Computed values

Q: What does DFT-r2SCAN give for Y2Sc2O (P4/mmm)?
A: The phonon-limited resistivity at 300 K along the most conductive direction (r2SCAN, with any spin-orbit correction) is 47.74 μΩ-cm.

Q: What does DFT-r2SCAN give for CsCo3O6(001) (C2/m)?
A: The E_surf is 0.34 J/m².